We ran PBEsol on SrGe7P10 (P1) and found that its ΔHf is -0.12 eV atom⁻¹.
When V6FeSi (Pm-3) is calculated with r2SCAN, the ΔHf is -0.28 eV atom⁻¹.
We ran PBE0 on Ba16CeHf7O32 (P4/mmm) and found that its ΔHf is -3.22 eV atom⁻¹.
When OsGe2 (C2/m) is calculated with r2SCAN, the ΔHf is -0.06 eV atom⁻¹.